| formula | symmetry | theory | remark | ν of the most intense IR absorption [cm⁻¹] |
|---|---|---|---|---|
| AlU3O6(OH)6 | R-3, No. 148 | PBEsol+U | with a line 100% as strong at 511 cm⁻¹ | 3303 |